First-principles data

- perovskite SrHfO3 with 1 La for Sr and 1 Li for Sr in 8 formula units, lowest arrangement found, stress-free, space group Pm, pseudocubic axes a ≤ b ≤ c: GGA-PBEsol (remark: not checked against measurements; includes local shifts around the defects) mean polar displacement of Hf along a 0.027 Å, mean polar displacement of Hf along b 0.000 Å, mean polar displacement of Hf along c 0.043 Å, ionic polarization from formal charges 11.7 μC/cm²
- 3C-silicon carbide, W incorporated on the Si sublattice, 3C polytype, charge 0, spin 1, about Td symmetry, nucleus: Si with 4 C at 1.88 to 1.89 Å, 6.18 Å from the atom with the most spin, mean of 12 alike: HSE06 (remark: the isotropic part lacks core polarization) principal ²⁹Si hyperfine value (smallest in size) -1.15 MHz, principal ²⁹Si hyperfine value (middle in size) -1.16 MHz, principal ²⁹Si hyperfine value (largest in size) -1.40 MHz
- O_i near the a-Al2O3/a-In3GaZn2O8 interface, 1.4 Å into the amorphous Al2O3 from interface 2, bonded to 1 Al + 2 O at charge +2, bonded to 3 Al + 1 In at charge -2: TASK (remark: one site in one model; includes a wider rearrangement of the stack; the same calculation in HSE06 missed its lab check) effective correlation energy U (charge -1) -0.27 eV
- GaN (gallium(III) nitride), Sc-N pair (Sc_Ga–N_i), charge +1, Cs symmetry: PBEsol at r2SCAN's lattice bond length N-N (at the defect) 1.261 Å
- alpha-aluminum oxide, Ge-Zr pair (Ge_Al–Zr_Al), charge 0, atom: O with 2 Al at 1.78 Å and 1 Zr at 2.05 Å, 2.0 Å from the defect: PBEsol ΔSCF on r2SCAN geometries (remark: such values missed their lab check) core-level O 1s binding-energy shift (relative to the perfect crystal) -0.96 eV
- a 5-atom Co cluster on bare monoclinic ZrO2(-111), unreacted with the surface: r2SCAN+rVV10 (remark: this method missed its lab check; the flat form isn't level) energy of the heaped or upright form less the flat-lying form -0.02 eV
- CH3CH(CH3)NH* → CH3CH(CH3)N* + H* on the Al-terminated NiAl(100) surface: optB88-vdW//rev-vdW-DF2 (remark: not checked against measurements) reaction energy (each species adsorbed separately) 0.17 eV
- HfO2 on In3GaZn2O8 (both amorphous), O atom (bonded to 1 W at 1.78 Å and 1 Ga at 1.90 Å with an angle of 133°; bonded to the added W; 2.4 Å into the amorphous In3GaZn2O8 from the interface) at W on In's site with added H (charge +4; 4.5 Å into the amorphous In3GaZn2O8 from the interface) in a stack: PBEsol ΔSCF on HSE06 geometries (remark: atoms' shifts narrowly missed their lab check; one small model of the interface; includes a wider rearrangement of the stack) core-level O 1s binding-energy shift (relative to the mean line inside the amorphous In3GaZn2O8 without the defect) 1.44 eV, initial-state part of the O 1s shift (relative to the mean line inside the amorphous In3GaZn2O8 without the defect) 1.54 eV, final-state (screening) part of the O 1s shift (relative to the mean line inside the amorphous In3GaZn2O8 without the defect) -0.10 eV
- bare (010) surface of NiSi (space group Pnma, b < a and b < c), N atom (in C2H6N; bonded to 2 C, and to Si and Ni of the surface) of reacted Ta(NMe2)5 (split into C8H24N4Ta (on Ni and Si) and C2H6N (on Ni and Si)), coverage 0.44 per nm²: RPBE ΔSCF on r2SCAN+rVV10 geometries (remark: not checked against measurements; the thin slab distorts; the surface is metastable, as it has a lower form; other products may be lower) core-level N 1s binding-energy shift (relative to N bonded to 2 C and Ta in gaseous Ta(NMe2)5, a mean over 5 such atoms, after adding the adsorbate-free surface's work function) 0.63 eV
- unsupported 6-cation-layer ZrO2 (111) slab cleaved from the monoclinic P21/c phase, bare, doped with 1 Si for Zr per 49 Å² cell, dopants in the second cation layer: one-shot HSE06 on r2SCAN+rVV10 orbitals and geometries (remark: not checked against measurements) solution energy (taking up α-cristobalite and giving off monoclinic ZrO2) 1.592 eV per Si
- amorphous Ga-Zn-O with Ga:Zn = 2:1, O atom (bonded to 2 Ga and 1 Zn at 1.81 to 1.98 Å), defect-free, quenched sample 4: r²SCAN (remark: such values missed their lab check; a learned potential made the glass) quadrupole coupling C_Q of ¹⁷O 5.11 MHz, field-gradient asymmetry η 0.19
- TiSi2 (titanium disilicide) in Fddd, freestanding (111) thin film (t = 0.87 nm), with a the shortest axis and c the longest, 14 atomic layers, both faces Si-terminated and cut 0.28 Å above the next Si layer, with 4.4 N atoms/nm² adsorbed in an ordered layer on the top face, 300 K, current along [1-10]: RPBE on rescaled r2SCAN geometries (remark: not checked against measurements) ballistic conductance per width 4.71 G₀/nm, ballistic conductance per cross-sectional area 0.416 ×10¹⁵ S/m², ratio to the bulk's ballistic conductance per area 0.678, ratio to the bulk's conductivity (at the same constant relaxation time) 0.321